With r2SCAN+D3(BJ), we obtain for a 2D sheet of SnAs (tin arsenide) (R3m, No. 160) (2L) a cleavage energy E<sub>cl</sub> of 0.3 J m⁻².
Calculations on a 2D sheet of TaNiTe<sub>2</sub> (Pmna, No. 53) (2L) with rVV10 yield a cleavage energy E<sub>cl</sub> of 0.5 J m⁻².
Calculations on a 2D sheet of ScI<sub>3</sub> (scandium iodide) (R-3, No. 148) (2L) with r2SCAN+D3(BJ)-ATM+SOC yield a cleavage energy E<sub>cl</sub> of 0.2 J m⁻².
With HSE06+D3, we obtain for a 2D sheet of In<sub>2</sub>S<sub>3</sub> (indium sulfide) (Cmc2<sub>1</sub>, No. 36) (1L) a cleavage energy E<sub>cl</sub> of 0.2 J m⁻².
Calculations on a 2D sheet of In<sub>2</sub>Ga<sub>2</sub>S<sub>3</sub>Se (Cm, No. 8) (2L) with r2SCAN+D3(BJ) yield a cleavage energy E<sub>cl</sub> of 0.3 J m⁻².
With r2SCAN+D3(BJ), we obtain for a 2D sheet of Hf<sub>3</sub>Zr<sub>2</sub>S<sub>8</sub>Te<sub>2</sub> (Cm, No. 8) (2L) a cleavage energy E<sub>cl</sub> of 0.3 J m⁻².
With r2SCAN+rVV10+SOC, we obtain for a sheet of La2PbI2 (R-3m) (2 layers) a cleavage energy E<sub>cl</sub> of 0.2 J m⁻².
Calculations on a 2D sheet of MnTe<sub>2</sub> (manganese ditelluride) (P-3m1, No. 164) (2L) with r2SCAN+rVV10 yield a cleavage energy E<sub>cl</sub> of 0.5 J m⁻².